DFT results

| compound | space group | case | method | remark | result | measured |
|---|---|---|---|---|---|---|
| CuTaF6 | R-3 | - | HSE06 | - | calculated bandgap energy 2.79 eV | - |
| spinel Y2CdS4 | Fd-3m | - | an optimally tuned hybrid (PBE-based) | - | optimally tuned α_SR 33.5 %; Wannier function spread (tuning orbital) 2.23 Å² | - |
| BeLi2Pd2 | I4/mmm | - | r2SCAN | - | elastic shear modulus 33 GPa; Young modulus 82 GPa | - |
| Cu2MgSiSe3S | Pmn21 | - | r2SCAN+rVV10 | - | V/N 20.8 Å³ per atom | - |
| Li2MgNi3O8 | P4332 | (111) surface, no spin | r2SCAN | may be polar | E_surf 2.23 J/m² | - |
| BaCaO6Ti2 | Pmc2_1 | - | r2SCAN | - | V/N 12.2 Å³ per atom | - |
| CsRbPdGe2 | P42/mcm | - | r2SCAN+rVV10 | - | calculated bandgap energy 0.00 eV | - |
| Ca7GeHfO48Sr16W7 | P1 | - | r2SCANh | - | E_form -3.02 eV atom⁻¹ | - |
| CaZnAsF | P4/nmm | - | r2SCAN | - | E_form -2.07 eV atom⁻¹ | - |
| carobbiite (FK) | - | - | PBEsol | - | D_calc 2.58 g/cm³; energy above the lowest-energy combination of other phases -499 meV/atom | density = 2.524 g/cm³ (carobbiite, calculated from X-ray cell) |
| Al2CuNi | Fm-3m | neutral vacant Cu site (VCu) | r2SCAN | - | vacancy-induced Δμ_tot 0.00 μB | - |
| CoPdPt | R3m | - | r2SCAN | - | net magnetization 0.93 μB per atom | - |
| Cl2Se10Zn11 | P-4m2 | - | r2SCAN+rVV10 | - | elastic shear modulus 24 GPa; Young modulus 63 GPa | - |
| GaHfSe3 | P6_3/mmc | - | r2SCAN+rVV10 | - | compression modulus 34 GPa | - |
| (101) CaCuLuS3 surface | Pnma | - | r2SCAN | - | E_surf 0.57 J/m² | - |
| CuO2Pb | Imma | - | r2SCAN+U | - | compression modulus 95 GPa | - |
| BaPd2Pt6HgSi8 | P1 | - | PBEsol | - | D_calc 10.08 g/cm³; energy above the lowest-energy combination of other phases 46 meV/atom; N(E_F) 0.17 per eV per atom | - |
| (10-1) GaGe3Sb3TeTi4 surface | Pm | - | RPBE | - | chlorine adsorption energy calculated with the RPBE functional -1.78 eV | - |
| cubic double perovskite Ba2O6WZn | - | - | HSE06 | with a line 83% as strong at 576 cm⁻¹ | HSE06 frequency of the strongest IR mode 303 cm-1 | - |
| Hf3GaC2 | P63/mmc | (10-11) surface | r2SCAN | - | E_surf 2.29 J/m² | - |
| filled skutterudite Fe4P12Tb | - | - | r2SCAN | - | E_form -0.54 eV atom⁻¹ | - |
| AsEr | Fm-3m | - | r2SCAN | - | E_form -1.80 eV atom⁻¹ | formation enthalpy = -75.6 kcal/mol (NaCl structure) |
| CaY8PtTe8 | R-3 | - | r2SCAN+rVV10 | - | E_form -1.61 eV atom⁻¹ | - |
| ScTe3 | P21/m | scheme: MBD-FI, parts: layers | HSE06+TS (on r2SCAN+D4's structures) | - | exfoliation energy per unit area (HSE06+TS-vdW) 24.7 meV Å⁻² | - |